DFT results

crystal & space group & case & method & result \\
\hline
ZnTe & No. 216 & (001) in-plane biaxial strain of +2.4% & Stillinger-Weber (force field) & strain energy per atom 7.232 meV atom⁻¹; mean in-plane stress σ$_{∥}$ (positive = tensile) 1.732 GPa \\
VCrCl$_{6}$ & - & ultrathin sheet, uniaxially strained in-plane by +0.5%, normal to a shortest lattice vector & PET-OMat-S (machine-learned potential) & strain energy per atom 0.100 meV atom⁻¹; uniaxial stress (tension positive) 0.150 N/m \\
Ba$_{2}$TiSnO$_{6}$ & No. 123 & (100) in-plane biaxial strain of -0.8% & PET-MAD-S 1.6 (machine-learned potential) & strain energy per atom 1.875 meV atom⁻¹; mean in-plane stress σ$_{∥}$ (positive = tensile) -2.828 GPa \\
ordered Na$_{0.5}$Li$_{0.5}$TaO$_{3}$ & No. 146 & +1.5% axial strain along [0001] at fixed cross-section & DFT-PBE & strain energy per atom 1.524 meV atom⁻¹; σ (uniaxial, tension positive) 3.174 GPa \\